TiReS4 (P-6m2), at 1.5 GPa / DFT-PBEsol / net magnetic moment: 0.00 μB per atom